{"formula": "reaction Ru(CH3)Cp(CO)2* → Ru(CH2)Cp(CO)2* + H* on Ru(0001) precovered with 6.3 CH3 per nm²", "case": "lateral cell area: 1.59 nm²", "xc": "rev-vdW-DF2", "remark": "the barrier may be too high, as the path starts above the reactants' lowest state; the layer rearranges into a higher form than its reference, and a lower one may exist; the search may have missed a lower arrangement of the layer", "breaking C-H bond distance at the TS [Å]": 1.47, "magnitude of the imaginary frequency at the transition state in the rigid-slab approximation [cm^-1]": 737, "net charge on the adsorbate at the saddle point (Bader partitioning) [e]": -0.98, "ZPE difference between transition state and initial state [eV]": -0.15}